BrClIY [P1̄, triclinic], +0.5% [010] uniaxial strain | MACE-MPA-0+D3(BJ) (machine-learned potential) | E_strained − E_unstrained 0.113 meV atom⁻¹ | uniaxial stress (+ tensile, − compressive) 0.240 GPa
Sn3Ge3Se5Te [P4mm], -1.6% biaxial strain in the (001) plane | r²SCAN | E_strained − E_unstrained 6.503 meV atom⁻¹ | average in-plane stress (tensile positive) -2.482 GPa
ordered In₀.₁₂₅Al₀.₈₇₅As₀.₈₇₅P₀.₁₂₅ [Cm, monoclinic], biaxial ε_∥ = +3%, (100) plane | GFN1-xTB (tight binding) | E_strained − E_unstrained 14.07 meV atom⁻¹ | average in-plane stress (tensile positive) 3.260 GPa
As₅Ga₆P [Cm, monoclinic], biaxial ε_∥ = -3%, (010) plane | PET-OMat-S (machine-learned potential) | E_strained − E_unstrained 17.89 meV atom⁻¹ | average in-plane stress (tensile positive) -4.232 GPa
Pb₃SSe₂ [P3̄m1, trigonal], biaxial ε_∥ = -1.5%, (0001) plane | LDA | E_strained − E_unstrained 3.305 meV atom⁻¹ | average in-plane stress (tensile positive) -1.365 GPa
AsHgInSe [R3m, rhombohedral], shear strain of +3.38% between the [11̄00] and [112̄0] directions | r²SCAN | E_strained − E_unstrained 2.413 meV atom⁻¹ | shear stress τ 0.799 GPa
CoRu₅Sn₆ [C2/m, monoclinic], biaxial ε_∥ = -1.2%, (001) plane | r²SCAN (remark: doubtful) | E_strained − E_unstrained 3.670 meV atom⁻¹ | average in-plane stress (tensile positive) -2.498 GPa
C₃H₁₂AlN [R3m, rhombohedral], biaxial ε_∥ = +1.2%, (112̄0) plane | PET-OMat-S+D3(BJ) (machine-learned potential) | E_strained − E_unstrained 0.089 meV atom⁻¹ | average in-plane stress (tensile positive) 0.192 GPa
β-O₇V₂Zn₂, shear strain of +3.6% between the [010] and [100] directions | r²SCAN | E_strained − E_unstrained 0.924 meV atom⁻¹ | shear stress τ 0.684 GPa
S₂W, two-dimensional (2D) nanosheet, in-plane strain: +1%, biaxial | GGA-PBEsol | E_strained − E_unstrained 2.983 meV atom⁻¹ | mean in-plane stress (σ_xx + σ_yy)/2 (negative in compression) 1.792 N/m
NbO₅Ta [Pm, monoclinic], +2.4% biaxial strain parallel to (001), zero out-of-plane strain | GGA-PBEsol | E_strained − E_unstrained 24.86 meV atom⁻¹ | average in-plane stress (tensile positive) 11.98 GPa
monoclinic O₂Zr, -3% [001] uniaxial strain | rigid-ion Morse (force field) | E_strained − E_unstrained 6.984 meV atom⁻¹ | uniaxial stress (+ tensile, − compressive) -6.622 GPa
Ag₃Al₂Sr [P6/mmm, hexagonal], -3% [0001] uniaxial strain | r2SCAN+rVV10 (remark: doubtful) | E_strained − E_unstrained 5.635 meV atom⁻¹
Ga₂In₅PSb₆ [R3m, rhombohedral], biaxial ε_∥ = -2%, (0001) plane | vdW-DF2 | E_strained − E_unstrained 6.551 meV atom⁻¹ | average in-plane stress (tensile positive) -1.469 GPa
AgBaBi [P6₃/mmc, hexagonal], biaxial ε_∥ = -3%, (112̄0) plane | GGA-PBEsol | E_strained − E_unstrained 14.46 meV atom⁻¹ | average in-plane stress (tensile positive) -2.498 GPa
Ag2GeSSe2 [Cmc21], +1.2% biaxial strain in the (001) plane | PET-OMAD-S (machine-learned potential) | E_strained − E_unstrained 1.794 meV atom⁻¹ | average in-plane stress (tensile positive) 0.994 GPa